Simulation summary

* SiMe3(NMe2) adsorbed on bare 4H-SiC(11-20), adsorbed as the whole molecule, 0.93 per square nanometre: ωB97M-V//r²SCAN+rVV10 (remark: the same calculation in r2SCAN+rVV10 missed its lab check; at best metastable, as a reacted form is lower in r2SCAN+rVV10) adsorption energy (negative if bound) -2.00 eV
* B$_{4}$C in Cm, #8, C-site Cl, Wyckoff 2a site, 4-fold coordinated by B, mean neighbour distance 1.56 Å: DFT-HSE06 (remark: this charge state isn't settled) displacement of the Cl atom from the lattice site (charge +3) 0.30 Å, displacement of the Cl atom from the lattice site (charge +2) 0.30 Å
* H$_{3}$PO$_{4}$-induced splitting of InF$_{2}$(H$_{2}$O)-NHIn(OH)$_{2}$(H$_{2}$O) (InN model cluster) at its In–N bond under aqueous conditions, 3 added explicit waters, c(etchant) = 1 mol/L, via initial addition of the new group to the metal: LC-ωPBE-D3(BJ)/SMD//B3LYP-D4 (remark: this method missed its lab check; the metal has fewer neighbors than in many solids, so may react far more easily than its film; the metal may hold too few waters; ωB97M-V's barriers on metals are below measured ones; forms with a further bridge, which can be much lower, were left out) Gibbs energy barrier at 25 °C (largest rise from the reactants or any minimum reached first, even off the path) 83.9 kJ/mol, log10 of the Eyring rate per bond in s⁻¹ (25 °C, 1 mol/L of etchant) -1.9
* hydroxylated monoclinic ZrO$_{2}$ (-111) facet with 4.5 μ-OH groups per nm², O atom (bonded to H and O; donating an H bond to O) of intact adsorbed H2O2, surface coverage 0.75 nm⁻²: r²SCAN+rVV10 (remark: at best metastable, as a reacted form is lower; a bond of the surface opens) bond length O-H 0.99 Å, bond length O-O 1.45 Å, hydrogen-bond length from H to its acceptor (donated to O) 1.75 Å, height above the adsorbate-free surface's top heavy atom 1.6 Å
* aqueous wet-etch step in which water, with help from H$_{3}$PO$_{4}$, breaks the Si-O bond of the low-k OSG model Si(CH$_{3}$)$_{2}$F-OSiH$_{3}$, 1 M etchant, 3 more waters treated explicitly, associative channel: ωB97M-V/SMD//B3LYP-D4 (remark: this method missed its lab check) electronic energy of the reactant complex relative to the separated reactants -30.8 kJ/mol, electronic energy of the first transition state relative to the separated reactants (Si-O forms) -1.2 kJ/mol, electronic energy of the intermediate relative to the separated reactants (adduct) -1.6 kJ/mol, electronic energy of the second transition state relative to the separated reactants (Si-O breaks and 2 H transfers) 33.1 kJ/mol, electronic energy of the product complex relative to the separated reactants -22.5 kJ/mol
* amorphous Nb2O5, one H2O molecule, at one cell's lowest site, centred 2.34 Å from the nearest atom of the undisturbed glass, closest contact H to O 1.72 Å: PBE0-D3(BJ) on r²SCAN+rVV10 geometries (remark: not checked against measurements; a learned potential made the glass; for the intact gas, which may also react with the glass) solution energy (from the free gas, negative if bound) -1.25 eV
* h-BN, B–Mg defect pair ($\mathrm{B_{N}}$–$\mathrm{Mg_{B}}$), at the measured lattice, charge +2, spin 1/2, about Cs symmetry, nucleus: B with 3 N at 1.53 to 1.62 Å, part of the defect and with the most spin: r²SCAN on HSE06 geometries (remark: the sign means little, as η is near 1) quadrupole coupling eQVzz/h of ¹¹B -0.69 MHz
* the reaction HfH(NH2)CpCl* → HfHCpCl* + NH2* on Hf/N-terminated HfN(100): rev-vdW-DF2 (remark: this method puts whole depositions too far uphill) reaction energy (each species adsorbed separately) 0.73 eV
* SiO$_{2}$(101) (α-cristobalite, 4.9 single silanols/nm²), band of the antisymmetric C-H stretch of CH3 bonded to N (the higher in wavenumber of 2 such; 5 modes per cell) at the reacting site after the step O-H* + Mo(NMe2)4 → O-Mo(NMe2)3* + HNMe2, cell area 1.6 nm²: DFT-PBEsol (remark: not checked against measurements; the product may have lower forms) infrared intensity (per cell, field normal to the surface) 1.7 km/mol
* the aqueous cleavage of the Si-N bond of SiF3-N(SiH3)2 (a cluster model of silicon nitride) by OH⁻, 6 further explicit waters, etchant at 1 mol/L, an alternative to the lowest path found, associative path: ωB97M-V/C-PCM//B3LYP-D4 (remark: this method missed its lab check; rough, as a constrained structure stands in for a saddle; ωB97M-V's Si-N barriers are far below those from measured etch rates) Gibbs energy barrier at 25 °C (largest rise from the reactants or any minimum reached first) 82.9 kJ/mol
* amorphous SiO2 with one OH group to six Si (modelled as Si36O75H6), one NH3 molecule, at one cell's bottleneck, centred 2.04 Å from the nearest atom of the undisturbed glass, closest contact H to O 2.18 Å: rev-vdW-DF2 on r²SCAN+rVV10 geometries (remark: not checked against measurements; the glass is a bond-switching model; one of the path's saddles is unconfirmed, so the barrier may be too low; a lower path may be missing) barrier to permeation (highest point of the easiest path through the glass, relative to the free gas) 0.00 eV, barrier to diffusion (highest point of the easiest path through the glass, relative to the lowest site) 0.84 eV
* Mg and Si co-doped wurtzite GaN (8.33% and 8.33% of cation sites, respectively), (0001) film, equibiaxial strain 0%, one SQS realization (Ga$_{40}$Mg$_{4}$Si$_{4}$N$_{48}$), lowest unconstrained path found for polarization switching in 48 f.u.: DFT-r2SCAN (remark: not checked against measurements) switching barrier 101.8 meV per formula unit
* amorphous La2Si2O7, one triplet O2 molecule, at one cell's bottleneck, centred 1.36 Å from the nearest atom of the undisturbed glass, closest contact O to O 2.51 Å: r²SCAN+rVV10 (remark: not checked against measurements; a learned potential made the glass; bonds of the glass change; the search can miss sites where the gas takes an electron or reacts; a lower path may be missing) barrier to permeation (highest point of the easiest path through the glass, relative to the free gas) 2.24 eV, barrier to diffusion (highest point of the easiest path through the glass, relative to the lowest site) 2.39 eV, zero-point correction to the barrier to permeation 0.04 eV
* reaction Co(iPr-amd)2* → Co(iPr-amd)* + iPr-amd* on Co/Si-terminated CoSi(100) precovered with 1.9 N(CH3)2 per nm², 1.56 nm² cell, iPr-amd: N,N'-diisopropylacetamidinate: harmonic transition-state theory on rev-vdW-DF2 (remark: this method missed its lab check on clean surfaces' barriers; the barrier may be far too high, as the path may not begin at the reactant's lowest pose; the surface itself rearranges; the layer rearranges into a higher form than its reference, and a lower one may exist; only an estimate, as no saddle converged; may be too fast, as any rise to the separated fragments isn't counted) log10 of the reaction probability per collision from the gas (300 °C, if the layer doesn't block it) -7.7
* the aqueous equilibrium [Pd(NO3)(H2O)3]⁺ + NO3⁻ ⇌ [Pd(NO3)2(H2O)2] + H2O, ligand, in any protonation state: nitrate: PBE0-D3(BJ)/SMD//B3LYP-D4 with 12 explicit outer waters (remark: the same calculation in ωB97M-V/SMD missed its lab check; the method's mean absolute error on like measurements is 3.3 log units) log10 of the binding constant at 25 °C 1.8
* the reaction Si2Cl6* → 2 SiCl3* on Ni-terminated δ-Ni2Si(100) (axes b < a < c) precovered with 1.9 PF3 per nm², 1.05 nm² cell: rev-vdW-DF2 (remark: this method missed its lab check on clean surfaces' barriers; close to its periodic image, so may depend on the cell's size; only an estimate, as no saddle converged) activation barrier from the adsorbed reactant 0.56 eV, reverse activation barrier from the separately adsorbed products 2.69 eV